Relaxed structures from a DFT study of the aqueous equilibrium [Fe(H2O)6]³⁺ + C8H4O4²⁻ ⇌ [Fe(C8H4O4)(H2O)4]⁺ + 2 H2O; ligand, in any protonation state: phthalate

They can include metastable forms and fragments. Learned potentials proposed many of the starting structures.

A dissolved species (8 C, 1 Fe, 14 H and 9 O atoms, charge +1, sextet), relaxed in B3LYP-D4 in a continuum of water:
32
pbc="F F F"
Fe 1.145 -1.645 -1.249
O -1.682 -0.585 1.21
C -2.088 0.495 0.799
O -3.244 0.626 0.158
C -1.362 1.776 1.005
C -2.083 2.96 1.215
C -1.414 4.146 1.525
C -0.021 4.155 1.626
C 0.707 2.98 1.412
C 0.047 1.79 1.091
C 0.878 0.581 0.762
O 0.671 0.076 -0.404
O 1.73 0.167 1.567
H -3.172 2.942 1.166
H -1.984 5.062 1.695
H 0.506 5.08 1.869
H 1.797 2.99 1.47
O 1.529 -3.686 -1.763
O -0.263 -2.621 0.062
O -0.607 -1.573 -2.453
O 2.236 -1.007 -2.593
O 2.609 -1.925 0.247
H -3.694 -0.24 0.11
H 0.763 -4.285 -1.767
H 1.979 -3.817 -2.614
H 0.147 -3.152 0.764
H -0.828 -1.956 0.519
H -1.27 -2.268 -2.3
H -0.461 -1.542 -3.413
H 2.474 -1.566 -3.35
H 2.535 -2.766 0.727
H 2.423 -1.194 0.909

A dissolved species (8 C, 1 Fe, 12 H and 8 O atoms, charge +1, sextet), relaxed in B3LYP-D4 in a continuum of water:
29
pbc="F F F"
Fe 0.848 0.449 -1.46
O 0.33 -1.351 -1.115
C 0.254 -2.043 -0.009
O 0.673 -3.194 0.069
C -0.472 -1.412 1.153
C -1.634 -2.078 1.572
C -2.395 -1.593 2.636
C -1.978 -0.45 3.324
C -0.802 0.194 2.943
C -0.045 -0.258 1.85
C 1.218 0.504 1.547
O 1.56 0.676 0.301
O 1.895 0.968 2.465
H -1.946 -2.983 1.045
H -3.308 -2.114 2.931
H -2.562 -0.066 4.162
H -0.459 1.073 3.492
O 0.111 0.362 -3.443
O -1.07 1.211 -1.037
O 1.43 2.433 -1.894
O 2.686 -0.126 -2.273
H 0.742 0.545 -4.16
H -0.687 0.883 -3.638
H -1.546 0.784 -0.303
H -1.107 2.168 -0.863
H 1.515 3.035 -1.135
H 0.931 2.915 -2.576
H 2.72 -1.013 -2.672
H 3.1 0.481 -2.911

A dissolved species (8 C, 1 Fe, 14 H and 9 O atoms, charge +1, sextet), relaxed in B3LYP-D4 in a continuum of water:
32
pbc="F F F"
Fe 2.021 0.029 -1.502
O 0.828 -0.655 2.15
C -0.242 -1.112 1.772
O -0.419 -2.4 1.504
C -1.489 -0.299 1.646
C -2.601 -0.656 2.417
C -3.738 0.157 2.426
C -3.769 1.326 1.662
C -2.665 1.68 0.882
C -1.524 0.871 0.858
C -0.394 1.21 -0.067
O 0.229 0.206 -0.565
O -0.125 2.403 -0.324
H -2.565 -1.558 3.032
H -4.6 -0.125 3.035
H -4.657 1.961 1.666
H -2.693 2.579 0.263
O 1.715 -2.058 -1.159
O 2.073 2.103 -1.682
O 0.865 -0.094 -3.287
O 3.624 -0.258 -2.362
O 2.801 0.194 0.441
H 1.216 -0.673 -3.985
H 2.174 -0.122 1.132
H 1.226 2.418 -1.232
H 1.846 -2.634 -1.931
H 3.978 -1.151 -2.499
H 2.059 2.439 -2.593
H 0.834 -2.275 -0.807
H 3.644 -0.264 0.594
H -0.064 -0.351 -3.16
H 0.409 -2.892 1.672

A dissolved species (8 C, 1 Fe, 12 H and 8 O atoms, charge +1, sextet), relaxed in B3LYP-D4 in a continuum of water:
29
pbc="F F F"
Fe 0.57 -0.704 -2.435
O -0.333 -1.351 -0.667
C 0.147 -0.382 0.013
O 0.943 0.414 -0.553
C -0.203 -0.243 1.458
C 0.406 -1.121 2.359
C 0.158 -1.005 3.729
C -0.704 -0.013 4.204
C -1.321 0.861 3.309
C -1.084 0.754 1.929
C -1.791 1.644 0.973
O -2.389 2.685 1.544
O -1.848 1.452 -0.236
H 1.086 -1.89 1.985
H 0.641 -1.694 4.426
H -0.902 0.079 5.274
H -2.007 1.623 3.678
O 1.61 0.774 -3.482
O 0.208 -1.95 -3.718
O -1.141 0.466 -2.693
O 2.376 -1.653 -1.886
H -1.059 1.188 -3.338
H 0.75 -2.744 -3.846
H 2.036 1.453 -2.93
H 2.873 -2.074 -2.608
H -1.473 0.87 -1.857
H 2.293 0.462 -4.102
H -2.856 3.208 0.865
H 3.015 -1.108 -1.396

A dissolved species (8 C, 1 Fe, 14 H and 9 O atoms, charge +1, sextet), relaxed in B3LYP-D4 in a continuum of water:
32
pbc="F F F"
Fe 1.986 -0.173 -1.514
O 0.855 0.28 2.182
C -0.089 -0.492 2.076
O 0.012 -1.789 2.334
C -1.467 -0.056 1.707
C -2.534 -0.391 2.55
C -3.811 0.12 2.3
C -4.025 0.965 1.209
C -2.965 1.293 0.358
C -1.685 0.781 0.591
C -0.594 1.045 -0.403
O 0.176 0.049 -0.65
O -0.497 2.161 -0.955
H -2.357 -1.03 3.417
H -4.637 -0.141 2.965
H -5.023 1.364 1.011
H -3.134 1.93 -0.512
O 2.109 -2.068 -0.547
O 1.664 1.727 -2.356
O 0.891 -1.064 -3.101
O 3.617 -0.388 -2.348
O 2.753 0.653 0.258
H 1.364 -1.719 -3.641
H 2.158 0.525 1.035
H 2.384 2.365 -2.226
H 2.139 -2.837 -1.141
H 3.885 0.183 -3.085
H 0.848 2.093 -1.895
H 1.383 -2.243 0.077
H 3.631 0.332 0.521
H 0.044 -1.472 -2.853
H 0.918 -2 2.634

A dissolved species (8 C, 1 Fe, 12 H and 8 O atoms, charge +1, sextet), relaxed in B3LYP-D4 in a continuum of water:
29
pbc="F F F"
Fe -1.439 -0.341 -0.925
O 0.795 3.091 -0.763
C 0.54 1.909 -0.53
O -0.525 1.337 -1.018
C 1.446 1.104 0.364
C 1.955 1.766 1.493
C 2.818 1.122 2.379
C 3.222 -0.19 2.121
C 2.758 -0.848 0.981
C 1.854 -0.224 0.107
C 1.429 -1.046 -1.084
O 0.161 -1.338 -1.195
O 2.267 -1.488 -1.865
H 1.656 2.8 1.676
H 3.181 1.649 3.264
H 3.907 -0.702 2.802
H 3.09 -1.865 0.765
O -1.912 -0.347 -2.962
O -2.601 -2.109 -0.789
O -1.377 -0.522 1.174
O -3.24 0.724 -0.644
H -2.854 -0.286 -3.198
H -1.544 -1.078 -3.489
H -3.065 -2.26 0.052
H -3.251 -2.269 -1.494
H -0.517 -0.783 1.548
H -1.649 0.275 1.661
H -3.948 0.293 -0.135
H -3.159 1.628 -0.294

A dissolved species (8 C, 1 Fe, 12 H and 8 O atoms, charge +1, sextet), relaxed in B3LYP-D4 in a continuum of water:
29
pbc="F F F"
Fe -2.328 0.491 1.073
O -0.265 1.042 0.449
C -0.006 -0.191 0.42
O -0.907 -1.014 0.797
C 1.333 -0.697 -0.002
C 2.171 -1.22 0.988
C 3.463 -1.644 0.663
C 3.921 -1.551 -0.653
C 3.086 -1.041 -1.648
C 1.785 -0.615 -1.337
C 0.873 -0.149 -2.414
O 1.494 0.17 -3.546
O -0.345 -0.074 -2.305
H 1.814 -1.28 2.018
H 4.112 -2.046 1.445
H 4.929 -1.883 -0.91
H 3.436 -0.99 -2.679
O -2.867 2.498 0.86
O -3.866 -0.271 1.697
O -2.72 0.254 -0.975
O -1.606 0.829 3.015
H -3.234 0.972 -1.381
H -3.412 2.878 1.57
H -4.495 -0.697 1.092
H -0.891 1.483 3.1
H -2.268 1.056 3.69
H -2.131 3.119 0.72
H 0.837 0.43 -4.219
H -1.91 0.142 -1.526

A dissolved species (8 C, 1 Fe, 14 H and 9 O atoms, charge +1, sextet), relaxed in B3LYP-D4 in a continuum of water:
32
pbc="F F F"
Fe 2.028 -0.097 -1.442
O 0.791 -0.546 2.233
C -0.253 -1.044 1.833
O -0.384 -2.342 1.59
C -1.515 -0.266 1.644
C -2.639 -0.618 2.4
C -3.793 0.17 2.345
C -3.827 1.307 1.535
C -2.71 1.655 0.77
C -1.553 0.87 0.809
C -0.405 1.194 -0.099
O 0.257 0.18 -0.524
O -0.156 2.376 -0.415
H -2.601 -1.494 3.05
H -4.665 -0.107 2.942
H -4.729 1.922 1.49
H -2.74 2.527 0.115
O 1.744 -2.175 -1.096
O 2.11 1.995 -1.66
O 0.868 -0.25 -3.223
O 3.631 -0.375 -2.308
O 2.827 0.056 0.494
H 1.235 -0.811 -3.928
H 2.186 -0.191 1.202
H 1.246 2.338 -1.276
H 1.823 -2.744 -1.881
H 4.129 0.358 -2.703
H 2.165 2.309 -2.577
H 0.892 -2.401 -0.684
H 3.638 -0.452 0.657
H -0.052 -0.539 -3.096
H 0.449 -2.807 1.801

A dissolved species with 12 outer waters (8 C, 1 Fe, 38 H and 21 O atoms, charge +1, sextet), relaxed in B3LYP-D4 in a continuum of water:
68
pbc="F F F"
Fe 0.558 0.91 -0.058
O -0.666 0.139 3.642
C -1.497 -0.661 3.226
O -1.226 -1.929 2.984
C -2.925 -0.289 2.982
C -3.937 -0.941 3.696
C -5.268 -0.539 3.548
C -5.589 0.512 2.685
C -4.582 1.159 1.964
C -3.247 0.76 2.098
C -2.19 1.405 1.247
O -1.255 0.629 0.846
O -2.274 2.619 0.964
H -3.679 -1.749 4.384
H -6.053 -1.047 4.113
H -6.629 0.825 2.565
H -4.83 1.966 1.273
O 0.751 -1.187 0.148
O 0.057 2.931 -0.211
O -0.36 0.566 -1.915
O 2.281 1.171 -0.77
O 1.245 1.173 1.9
H 0.172 0.018 -2.552
H 0.599 0.84 2.561
H -0.858 2.997 0.19
H 1.352 -1.618 -0.52
H 2.997 0.56 -0.486
H -0.042 3.197 -1.17
H -0.127 -1.664 0.082
H 2.103 0.691 2.095
H -1.258 0.128 -1.842
H -0.228 -2.103 3.022
O 2.393 -2.261 -1.663
H 2.019 -1.855 -2.486
H 2.369 -3.221 -1.791
O -2.704 -0.651 -1.592
H -2.417 -1.361 -0.969
H -3.032 -1.114 -2.377
O 1.236 -0.791 -3.618
H 1.884 -0.043 -3.749
H 0.931 -1.061 -4.497
O 1.35 -2.26 2.627
H 1.614 -3.189 2.536
H 1.233 -1.925 1.704
O -0.264 3.292 -2.835
H -0.318 2.317 -2.859
H 0.628 3.521 -3.187
O 2.974 1.195 -3.41
H 2.735 1.214 -2.449
H 2.784 2.109 -3.707
O 3.168 3.737 -0.944
H 2.844 2.807 -0.811
H 2.628 4.274 -0.344
O 3.406 -0.28 2.429
H 3.756 -0.509 1.538
H 2.881 -1.063 2.691
O -1.588 -2.461 0.134
H -1.757 -2.443 1.093
H -1.512 -3.415 -0.117
O -1.365 -5.081 -0.605
H -1.258 -5.174 -1.566
H -0.574 -5.502 -0.232
O 4.179 -0.785 -0.184
H 5.071 -0.716 -0.554
H 3.688 -1.418 -0.757
O 2.326 3.924 -3.528
H 2.685 4.005 -2.606
H 2.612 4.716 -4.007

A dissolved species with 12 outer waters (8 C, 1 Fe, 36 H and 20 O atoms, charge +1, sextet), relaxed in B3LYP-D4 in a continuum of water:
65
pbc="F F F"
Fe 0.898 -0.019 0.51
O 0.321 -1.895 0.374
C 0.492 -2.779 1.303
O 1.256 -3.745 1.172
C -0.359 -2.676 2.543
C -1.265 -3.729 2.737
C -2.129 -3.739 3.833
C -2.081 -2.699 4.765
C -1.169 -1.66 4.592
C -0.304 -1.623 3.486
C 0.647 -0.466 3.389
O 1.436 -0.404 2.359
O 0.671 0.399 4.279
H -1.297 -4.545 2.012
H -2.837 -4.562 3.959
H -2.749 -2.7 5.63
H -1.115 -0.853 5.323
O 0.286 0.296 -1.442
O -0.945 0.583 1.13
O 1.561 1.945 0.668
O 2.807 -0.433 -0.217
H 1.045 0.372 -2.089
H -0.377 1.022 -1.641
H -1.748 0.138 0.717
H -1.123 1.561 1.17
H 1.388 2.328 1.571
H 1.157 2.586 0.026
H 2.983 -1.409 -0.33
H 2.922 -0.055 -1.126
O 3.132 -3.051 -0.669
H 3.973 -3.479 -0.449
H 2.457 -3.43 -0.048
O -3.082 -0.444 -0.008
H -2.735 -0.81 -0.852
H -3.442 0.441 -0.226
O 0.263 3.725 -0.885
H 0.64 4.513 -1.303
H -0.308 3.285 -1.556
O -1.771 -1.395 -2.288
H -1.627 -2.348 -2.389
H -0.913 -1.019 -1.994
O -3.505 2.326 -0.251
H -2.974 2.724 0.468
H -4.259 2.919 -0.386
O -2.435 0.514 -4.176
H -1.868 0.452 -4.959
H -2.221 -0.284 -3.638
O 3.545 2.013 -4.639
H 4.022 2.741 -4.208
H 2.857 2.452 -5.164
O 2.649 -2.437 -3.344
H 1.795 -2.806 -3.615
H 2.776 -2.742 -2.416
O -1.333 3.25 1.369
H -0.705 3.277 2.122
H -0.815 3.598 0.61
O -1.505 2.117 -2.154
H -1.848 1.665 -2.964
H -2.271 2.193 -1.538
O 2.521 0.239 -2.814
H 2.889 0.866 -3.483
H 2.598 -0.681 -3.168
O 0.859 2.861 3.099
H 1.406 3.493 3.589
H 0.863 2.024 3.626
